First-principles data

Y3AsTe2 [Immm] by r²SCAN+rVV10 → colour CIELAB (L*) 51, colour CIELAB (a*) -2, colour CIELAB (b*) -8, colour CIELAB (C*) 8
BaZn4Ga2 [#65] by r2SCAN → colour CIELAB (L*) 84, colour CIELAB (a*) 1, colour CIELAB (b*) -3, colour CIELAB (C*) 3
Ti3Bi [#223] by r2SCAN → colour CIELAB (L*) 79, colour CIELAB (a*) 1, colour CIELAB (b*) 8, colour CIELAB (C*) 8
half-Heusler TiNiSb by r2SCAN → colour CIELAB (L*) 74, colour CIELAB (a*) -2, colour CIELAB (b*) -3, colour CIELAB (C*) 4
Y5SbAs4 [#87] by r²SCAN+rVV10 → colour CIELAB (L*) 67, colour CIELAB (a*) 1, colour CIELAB (b*) 0.00, colour CIELAB (C*) 1
Ca5Au2Zn [#140] by r2SCAN → colour CIELAB (L*) 89, colour CIELAB (a*) -1, colour CIELAB (b*) 1, colour CIELAB (C*) 2
YPt2In2 [#129] by r2SCAN → colour CIELAB (L*) 76, colour CIELAB (a*) 5, colour CIELAB (b*) 9, colour CIELAB (C*) 10
Pd2CuAs [Fm-3m] by r2SCAN → colour CIELAB (L*) 78, colour CIELAB (a*) -11, colour CIELAB (b*) 2, colour CIELAB (C*) 11
FeNi4Pt [#65] by r2SCAN → colour CIELAB (L*) 86, colour CIELAB (a*) -1, colour CIELAB (b*) 2, colour CIELAB (C*) 2
Sc4RuCu2Zn [R-3m] by r2SCAN → colour CIELAB (L*) 73, colour CIELAB (a*) -2, colour CIELAB (b*) -2, colour CIELAB (C*) 3
ScZrCoCu [F-43m] by r2SCAN → colour CIELAB (L*) 75, colour CIELAB (a*) 6, colour CIELAB (b*) 11, colour CIELAB (C*) 13
Hf2NiCu3 [#99] by r2SCAN → colour CIELAB (L*) 75, colour CIELAB (a*) 0.00, colour CIELAB (b*) -1, colour CIELAB (C*) 1
LaYTe2 [R-3m] by r²SCAN+rVV10 → colour CIELAB (L*) 55, colour CIELAB (a*) 16, colour CIELAB (b*) 26, colour CIELAB (C*) 31
Pd9AuIn2 [#123] by r2SCAN → colour CIELAB (L*) 82, colour CIELAB (a*) 0.00, colour CIELAB (b*) 6, colour CIELAB (C*) 6
Y5RuPd4 [#123] by r2SCAN → colour CIELAB (L*) 76, colour CIELAB (a*) 2, colour CIELAB (b*) 12, colour CIELAB (C*) 12
Ti4PdC2 [#63] by r2SCAN → colour CIELAB (L*) 73, colour CIELAB (a*) 1, colour CIELAB (b*) -1, colour CIELAB (C*) 1
TiRu4Sn3 [#139] by r2SCAN → colour CIELAB (L*) 77, colour CIELAB (a*) -1, colour CIELAB (b*) -1, colour CIELAB (C*) 1
CrMnPtGa [F-43m] by r2SCAN → colour CIELAB (L*) 72, colour CIELAB (a*) -2, colour CIELAB (b*) 4, colour CIELAB (C*) 4
Sr2Pd3Sb2As [#71] by r2SCAN → colour CIELAB (L*) 70, colour CIELAB (a*) 1, colour CIELAB (b*) 0.00, colour CIELAB (C*) 1
Ca2Pt2In3Ga [#8] by r2SCAN → colour CIELAB (L*) 76, colour CIELAB (a*) 5, colour CIELAB (b*) -1, colour CIELAB (C*) 5
LaPd6Si6 [#72] by r2SCAN → colour CIELAB (L*) 76, colour CIELAB (a*) -1, colour CIELAB (b*) 2, colour CIELAB (C*) 2
Li6Sr3Pb5 [#71] by r2SCAN → colour CIELAB (L*) 74, colour CIELAB (a*) -1, colour CIELAB (b*) -2, colour CIELAB (C*) 2
RbKZn2BiAs [P3m1] by r²SCAN+rVV10 → colour CIELAB (L*) 66, colour CIELAB (a*) -1, colour CIELAB (b*) -1, colour CIELAB (C*) 2
YRh2Zn10 [#69] by r2SCAN → colour CIELAB (L*) 83, colour CIELAB (a*) -1, colour CIELAB (b*) 5, colour CIELAB (C*) 5